Computed values

## C7H6N4NiS2 (P2_1/c, no. 14)
r2SCAN+rVV10 results
mean Bader charge on nickel atoms: 1.20 e
mean Bader charge on carbon atoms: 0.47 e
mean Bader charge on nitrogen atoms: -1.36 e
mean Bader charge on hydrogen atoms: 0.09 e
mean Bader charge on sulfur atoms: 0.19 e

## Zr4PdZn (I422, no. 97)
DFT (r2SCAN) results
Re(ε) at 633 nm: -7.9
imaginary relative permittivity (2nk) at 633 nm: 18

## Y2Mg3Pd2 (C2/m, no. 12)
DFT (r2SCAN) results
EFG tensor eigenvalue Vzz for Y: -3.11 ×10²¹ V/m²
asymmetry parameter of the electric field gradient at Y: 0.54
EFG tensor eigenvalue Vzz for Pd: 5.58 ×10²¹ V/m²
asymmetry parameter of the electric field gradient at Pd: 0.72
size of the Pd NMR quadrupolar coupling CQ: 89.0 MHz
highest pure quadrupole resonance frequency of palladium: 24.7 MHz

## Rb2BaHgCl6 (P21/c)
r2SCAN+rVV10 results
minimum mercury–chlorine bond distance d_min: 2.65 Å
minimum barium–chlorine bond distance d_min: 3.01 Å
minimum rubidium–chlorine bond distance d_min: 3.25 Å

## Mg4Ni2In3 (C2/m, no. 12)
DFT (r2SCAN) results
reflectivity at 450 nm: 64 %
reflectivity at 550 nm: 57 %
reflectivity at 633 nm: 59 %
reflectivity at 650 nm: 60 %

## FeNi3 (C2/m, no. 12)
DFT (r2SCAN) results
stiffness coefficient c11: 387 GPa
stiffness coefficient c12: 98.3 GPa
stiffness coefficient c13: 143 GPa
stiffness coefficient c22: 363 GPa
stiffness coefficient c23: 142 GPa
stiffness coefficient c33: 321 GPa

## RhAl6 (Cmcm)
DFT (r2SCAN) results
heat of formation: -0.35 eV per atom

## Tl3Bi2ScSe6 (C2/m, no. 12)
r2SCAN+rVV10 results
computed smallest direct gap including spin–orbit coupling (SOC): 0.91 eV